Computed values

Within optB86b-vdW, the AbbA AbbA stacking of a parallel GaS bilayer (under a vertical pressure of 8 GPa, sites lettered from the bottom, anions in capitals) (remark: not checked against measurements) is found to have a relative enthalpy (energy) w.r.t. the AbbA BccB stacking configuration of 399.64 meV per unit cell and a vertical distance between the nearest atomic planes of adjacent layers of 3.114 Å.